1. MgPtO₃ (space group R3̄, no. 148), element: O: harmonic phonons in HSE06 (as a correction to r²SCAN's) HSE06 frequency of the softest zone-centre optic mode (negative when imaginary) 191 cm⁻¹, maximum HSE06 phonon frequency at Γ (no NAC) 701 cm⁻¹, HSE06 frequency of the lowest cell-doubling zone-boundary mode (imaginary modes shown as negative) 78 cm⁻¹, HSE06 imaginary soft-mode frequency (most negative value, 0 if none) 0 cm⁻¹, phonon ω_max (HSE06) 711 cm⁻¹, HSE06 mean phonon frequency ⟨ω⟩ 413 cm⁻¹
2. CuMg3O4 (space group I4/mcm), element: O: harmonic phonons in HSE06 (with PBEsol+U's Born charges) HSE06 frequency of the softest zone-centre optic mode (negative when imaginary) 173 cm⁻¹, maximum HSE06 phonon frequency at Γ (no NAC) 598 cm⁻¹, HSE06 frequency of the lowest cell-doubling zone-boundary mode (imaginary modes shown as negative) 143 cm⁻¹, HSE06 imaginary soft-mode frequency (most negative value, 0 if none) 0 cm⁻¹, phonon ω_max (HSE06) 644 cm⁻¹, HSE06 mean phonon frequency ⟨ω⟩ 370 cm⁻¹